monoclinic Ca3SrGe4 (Cm), -2% uniaxial strain along [100]; DFT-r2SCAN; longest center-to-vertex distance in the Ge coordination polyhedron: 2.618 angstrom; average Poisson strain: 0.428 %
monoclinic AlGa4As3N2 (C2), at 4 GPa; PET-OMAD-S (machine-learned potential); volume: 16.5 Å^3/atom
rhombohedral AlIn3Sb2As2 (R3m), +1.2% biaxial strain in the (0001) plane; DFT-PBEsol (remark: without LO-TO splitting); highest Γ-point phonon frequency: 333 cm-1
Rb4LiH5 (R-3m); DFT-HSE06; volume: 23.1 Å^3/atom
rhombohedral AuKCl2 (R-3m); DFT-r2SCAN; formation enthalpy: -1.24 eV/atom
tetragonal AgO (P4_2/mmc); BLYP; density of states within about 0.2 eV of the Fermi energy: 0.465 states/eV per atom; ⟨v_F⟩: 3.405 10⁵ m/s
orthorhombic Pt5Ag3 (Amm2); DFT-r2SCAN; formation enthalpy: 0.04 eV/atom
NbN (I41md), +2.4% biaxial strain in the (001) plane; DFT-PBEsol (remark: doubtful); static dielectric constant κ: 33.0
trigonal GaInSbAs (P3m1); DFT-PBEsol; formation enthalpy: -0.10 eV/atom
GaBNAs (P-6m2), at 0.5 GPa; PBE0; theoretical bandgap: 0.96 eV
orthorhombic SeO2 (Fdd2); AFQMC; cohesive energy per atom: 3.332 eV/atom
orthorhombic GaFe5 (Cmmm); DFT (LDA); total magnetic moment per atom: 1.63 Bohr magnetons per atom